Simulation summary

[BEEF-vdW on rev-vdW-DF2 geometries] bare SnO2(110) in the rutile structure, ordered monolayer of the carboxylic acid C19H38O2 (R-COOH → RCOO* + H*, R = octadecyl, H* on a surface anion), 2.33 molecules per nm², 1 per cell (remark: this kind of calculation missed its lab check; sensitive to the slab's thickness; such changes were mostly too negative): surface-dipole contribution to the work function change on coating (vacuum-level step, no band bending) = -1.87 eV
[RPBE] one Cr adatom on a bare (001)-oriented surface of the tetragonal W2N polymorph with the β-Mo2N crystal structure (remark: the same calculation in r2SCAN+rVV10 missed its lab check on barriers; the adatom is metastable, as it's lower once it enters or rearranges the surface; it may sink or react before it hops; the surface is metastable, as it has a lower form): activation energy for adatom hopping along the easiest direction = 0.585 eV
[DD-r²SCAN] B3 AlAs, vacant As site (VAs), net spin 1 μB at charge +2 and 0 μB at charge +1 (remark: one charge is never the lowest (negative U); such values missed their lab check): vertical emission energy for radiative electron capture at charge state +2 = 1.36 eV, vertical photoionization energy for hole emission from charge state +2 = 0.99 eV
[PBEsol] NiAl (Pm-3m), randomly placed V atoms on Al sites, 2.8 per 100 lattice sites, or 6% of the Al sites, begun with parallel moments: typical V–V nearest-neighbor distance = 4.49 angstrom, typical separation of V from its nearest Al neighbour = 2.86 angstrom, typical separation of V from its nearest Ni neighbour = 2.44 angstrom, typical Al–Al nearest-neighbor distance = 2.85 angstrom, typical separation of Al from its nearest Ni neighbour = 2.47 angstrom, typical Ni–Ni nearest-neighbor distance = 2.85 angstrom
[harmonic transition-state theory on RPBE//rev-vdW-DF2] the reaction AlBrI2* → AlBrI* + I* on Al-terminated D023-ZrAl3(110) (remark: the saddle is mainly another motion than the bond's breaking): log10 k_f(200 °C) in s⁻¹ = 12.1, log10 k_f(300 °C) in s⁻¹ = 12.1, log10 k_f(400 °C) in s⁻¹ = 12.2, log10 of the reverse rate constant in s⁻¹ at 300 °C, per site at unit coverages = 9.4, log10 γ at 300 °C, γ = reaction probability per gas-surface collision = 0.0
[r²SCAN ΔSCF on r²SCAN+rVV10 geometries] bare, unpassivated (-111) surface of the monoclinic polymorph of HfO2, Si atom (bonded to 3 H and Si, and to O of the surface) of intact adsorbed Si2H6, coverage 0.76 per nm² (remark: its lab check passed, but had no case like this; at best metastable, as a reacted form is lower): Si 2p3/2 binding energy (referenced to the vacuum level of the adsorbate-free surface, calibrated to one measured line) = 105.81 eV
[RPBE//rev-vdW-DF2] cyclo[CH2CH2CH2CHCHCH] adsorbed on Al/Ru-terminated RuAl(110) (remark: the same calculation in rev-vdW-DF2 missed its lab check): formation energy with CH4(g) and H2(g) as reference states = 6.28 eV
[r²SCAN] GaP(111) slab (F-43m), 18.9 Å slab, relaxed in the 1×1 cell, cut between atomic planes 2.36 Å apart, with Ga outermost on one side and P on the other, on the side cut with P outermost, for the Ga atom 0.66 Å below the outermost atom (remark: may depend on the slab's thickness): outward relaxation relative to the bulk-terminated position = 0.07 angstrom, in-plane displacement from the bulk position = 0.00 angstrom, net Bader charge = 0.89 e, closest Ga-P contact = 2.322 angstrom, atomic magnetic moment = 0.00 μ_B
[RPBE] intergranular diffusion of P along the Σ5 (210)[001] symmetrical tilt boundary in fcc Rh (remark: the same calculation in r2SCAN missed its lab check): ΔE for moving the solute from its most stable bulk Rh site to the segregation site (negative = downhill) = -1.85 eV
[PBEsol ΔSCF on r²SCAN+rVV10 geometries] Si(100)-(2×1), with one OH and one H on each dimer, and every OH on the same side of the row, Br atom (bonded to Si of the surface; one of 2 alike) of reacted Br2 (split into 2 × Br (on Si)), coverage 0.85 per nm² (remark: not checked against measurements; the surface is metastable, as it has a lower form; other products may be lower): chemical shift ΔE_b of the bromine 3d5/2 binding energy relative to bromine bonded to bromine in Br2 vapour = -3.54 eV
[r²SCAN+rVV10 on rescaled r²SCAN geometries] CoAl (Pm-3m), V_Co–Ar complex, Ar next to 8 Al and 6 Co, including the vacancy's formation, Ar taken from Ar gas, removed Co referred to the pure element (remark: not checked against measurements; run without spin, though r2SCAN would give the crystal moments): heat of solution without zero-point correction = 9.69 eV, heat of solution with the ZPE correction calculated in r2SCAN = 9.73 eV
[ωB97X-D3(BJ)] gas-phase reaction SiBr4 + PH3 → PH2SiBr3 + HBr: length of the new silicon–phosphorus bond in the first reaction product = 2.22 angstrom, Mayer bond order (MBO) of the newly formed Si–P bond in the first product = 1.12, Hirshfeld stockholder charge on the first product's silicon atom = 0.23 e, r_H–Br (new bond in product 2) = 1.42 angstrom, Mayer bond order between the newly bonded H and Br atoms in the second product = 0.99